Formula; Symmetry; Case; Theory; Remark; Result
AlSe; C2/m; -; r2SCAN+D4; -; ΔEf -0.76 eV/atom
B2 AlRu; -; Pt dopant on a Ru site, substitution level 1/16; PBE; doubtful; N(E) within ~0.4 eV of EF 0.688 states/eV per atom
hexagonal GaP; -; neutral Ga monovacancy, 36-atom supercell at -1.5% equibiaxial strain parallel to (0001), P-rich growth conditions; LDA; doubtful: it includes the strain energy of another functional's geometry; formation enthalpy 3.55 eV
CdZn5O6; P3m1; -; r2SCAN; -; "calculated largest eigenvalue gap in the neighborhood of the Fermi level 0.575 eV; calculated E_gap (HOMO-LUMO) 0.575 eV"